Simulation summary

H_i in amorphous InGaZnO4 with a low mass density of 5.53 g/cm³, q = -1, hydroxyl with O–Ga = 1.98 Å and O–In = 2.21 Å, next O at 2.0 Å from H | r²SCAN (remark: a learned potential made the glass; this method's wavenumbers just missed their lab check) | harmonic wavenumber of the O–H stretching mode: 3550 cm-1 | d_O-H: 0.975 Å | H Bader charge: 0.60 e
amorphous SiO2 with 4.1 OH per nm², N atom (in C3H9HfNO; bonded to 2 C and Hf) of the adsorbed product of the step (O)2Hf(NEtMe)2* + H2O → (O)2Hf(NEtMe)(OH)* + HNEtMe (earlier: Hf(NEtMe)4 binds at O-H and loses NEtMe as HNEtMe, then the grafted group loses NEtMe as HNEtMe to another O-H), coverage 0.69 per nm² | r2SCAN+rVV10 (remark: one small patch, and a learned potential made the glass; the surface is metastable, as it has a lower form; the product may have lower forms) | d(N–C): 1.46 Å | d(N–Hf): 2.00 Å | height above the topmost non-hydrogen atom of the adsorbate-free surface: -0.3 Å